DFT results

* ScTaO4 (space group Cmmm), -1% biaxial strain in the (100) plane: r²SCAN calculated band gap 2.73 eV
* MgZn3O4 (space group Cm), at 2.5 GPa: PBEsol lattice constant a 11.73 Å, lattice constant b 3.238 Å, lattice constant c 5.577 Å, density 5.067 g/cm³, mean distance to the nearest neighbour 1.958 Å, shortest distance from Zn to its first shell of neighbours 1.956 Å
* hexagonal YSb₂ (space group P6/mmm, hexagonal): PET-OMat-S (machine-learned potential) volume 27.2 Å³/atom
* monoclinic Sc₅InN₆ (space group P2/m, monoclinic), +2% uniaxial strain along [010], other dimensions held: PBE hole mass (harmonic mean over directions) 0.435 m_e, energy relative to the unstrained cell 5.552 meV/atom, uniaxial stress, positive in tension 7.436 GPa
* trigonal Pb₅C₃Ge₂ (space group P3m1, trigonal): PBE formation energy 1.06 eV/atom
* orthorhombic ordered Cd₀.₅Zn₀.₅SnO₂ (space group Pmm2, orthorhombic), at 6 GPa: r2SCAN+D3(BJ) volume 14.5 Å³/atom
* AlTaO4 (space group P-4m2), at 4.5 GPa: PBEsol calculated band gap 3.05 eV
* orthorhombic FeCo₃ (space group Pmm2, orthorhombic), -1% biaxial strain in the (010) plane: optB86b-vdW density of states within about 0.2 eV of the Fermi level 1.149 states/eV per atom, mean Fermi velocity 2.166 10⁵ m/s, spin polarisation near the Fermi level -61.21 %, largest spin moment on one atom 2.413 μB
* InScO3 (space group P63/mmc): PBE (remark: without LO-TO splitting) highest zone-center phonon 612 cm-1
* LiMg14BiO16 (space group P4/mmm): PBE0@PBE calculated band gap 4.01 eV
* bismutocolumbite (BiNbO₄), +4.5% shear strain between [100] and [010]: r²SCAN energy relative to the unstrained cell 2.469 meV/atom, shear stress 1.354 GPa
* Ru2Ir (space group Immm): PBEsol density of states within about 0.2 eV of the Fermi level 1.000 states/eV per atom, mean Fermi velocity 5.631 10⁵ m/s
* trigonal Y₃Sc₂InP₆ (space group P3m1, trigonal): r2SCAN+SOC calculated band gap 0.00 eV
* monoclinic ZrCu₃O₄ (space group P2/m, monoclinic), at 1.5 GPa: r²SCAN magnetic moment 0.12 μB/atom
* Sc3CoC4 (space group Immm): r²SCAN density of states within about 0.2 eV of the Fermi level 0.330 states/eV per atom
* orthorhombic HfTiN (space group Cmmm, orthorhombic): PET-MAD-S 1.6 (machine-learned potential) volume 13.8 Å³/atom